Simulation summary

Sr2CN2Cl2 [C2/m], (010) surface, 8.5 Å film by r²SCAN+D4 → IP 5.01 eV
Zr₂Au [I4/mmm] by WC → average Fermi velocity 4.202 10⁵ m/s